TlSmSe2 [R-3m], temperature: 300, carriers: holes, doping: 19 | r²SCAN's bands with HSE06's correction to the gap (with spin-orbit coupling) (remark: 4f levels left out) | computed band gap including spin-orbit coupling: 1.64 eV
zinc-blende cadmium(II) sulfide [F-43m] | derived from HSE06 and from r²SCAN's bands fitted to HSE06's (with spin-orbit coupling) | computed band gap including spin-orbit coupling: 2.08 eV [measured: band gap = 2.4 eV (sphalerite)]
InTiSbO6 [P42nm], temperature: 300, bands: hse06, carriers: holes, doping: 19 | derived from HSE06 and from r²SCAN's bands fitted to HSE06's (with spin-orbit coupling) | computed band gap including spin-orbit coupling: 3.75 eV
PbTeI6 [R3], gap: HSE06, wavelength: 589, thickness: 500 | HSE06, changed by as much as spin-orbit coupling changes PBE's | computed band gap including spin-orbit coupling: 1.73 eV
LiSb(CO3)2 [R-3], gap: HSE06, wavelength: 589, thickness: 500 | HSE06 (with r²SCAN's spin-orbit coupling added) | computed band gap including spin-orbit coupling: 4.35 eV | computed offset of the smallest direct gap above the band gap in the presence of spin-orbit interaction: 0.13 eV
MgGa2Te4 [I-4], temperature: 300, carriers: electrons, doping: 19 | derived from HSE06 and from r²SCAN's bands with HSE06's correction to the gap (with spin-orbit coupling) | computed band gap including spin-orbit coupling: 1.91 eV
NbS2Cl2 [C2/m], temperature: 300, bands: hse06, carriers: electrons, doping: 19 | derived from HSE06 and from r²SCAN's bands fitted to HSE06's (with spin-orbit coupling) | computed band gap including spin-orbit coupling: 2.31 eV [measured: band gap = 1.89 eV (single crystal, 298 K, indirect, optical absorption)]
monoclinic indium tantalate, temperature: 300, bands: hse06, carriers: holes, doping: 19 | derived from HSE06 and from r²SCAN's bands fitted to HSE06's (with spin-orbit coupling) | computed band gap including spin-orbit coupling: 5.33 eV
LiAgS [F-43m], temperature: 300, carriers: holes, doping: 19 | derived from HSE06 and from r²SCAN's bands with HSE06's correction to the gap (with spin-orbit coupling) | computed band gap including spin-orbit coupling: 1.49 eV
InGeSbO6 [P42nm], temperature: 300, bands: hse06, carriers: holes, doping: 19 | derived from HSE06 and from r²SCAN's bands fitted to HSE06's (with spin-orbit coupling) | computed band gap including spin-orbit coupling: 2.74 eV
LuSnSbO6 [P312], temperature: 300, carriers: electrons, doping: 19 | r²SCAN's bands with HSE06's correction to the gap (with spin-orbit coupling) | computed band gap including spin-orbit coupling: 4.82 eV
Mg2PoI2 [R-3m], temperature: 300, bands: hse06, carriers: holes, doping: 19 | derived from HSE06+D3 and from r²SCAN's bands fitted to HSE06's (with spin-orbit coupling) | computed band gap including spin-orbit coupling: 0.88 eV